Crystal  Space group  Case  Functional  Remark  Result
fluorite-type CoSi<sub>2</sub>  Fm-3m, No. 225  -  WC  -  N(E<sub>F</sub>) 0.338 states/eV per atom; average Fermi velocity 7.617 10⁵ m/s
elpasolite YLiCs<sub>2</sub>Cl<sub>6</sub>  -  -1% uniaxial strain along [110]  PBEsol  -  average electron effective mass 1.21 m_e
SnAl<sub>2</sub>Ga<sub>2</sub>O<sub>8</sub>  C2/m, No. 12  +2% biaxial strain in the (001) plane, other dimensions held  PBEsol  doubtful  hole conductivity effective mass (directional harmonic mean) 3.089 m_e
NiTaP2  Pnma  -  PBE  -  net magnetic moment μ 0.00 μB per atom
HfSnSi2O8  I-4m2  -  PBEsol  -  formation energy from the elements -2.75 eV per atom
LuBaLiTeO<sub>6</sub>  F-43m, No. 216  -  SevenNet-l3i5 (machine-learned potential)  without LO-TO splitting  top zone-centre optical mode 720 cm-1
ZrSc<sub>2</sub>PbO<sub>6</sub>  R32, No. 155  -  HSE03  -  computed E<sub>g</sub> 3.27 eV
NbTaLi<sub>2</sub>O<sub>6</sub>  R3, No. 146  -0.8% biaxial strain in the (0001) plane  PBEsol0  -  computed lowest direct band-gap energy E<sub>dir</sub> 5.764 eV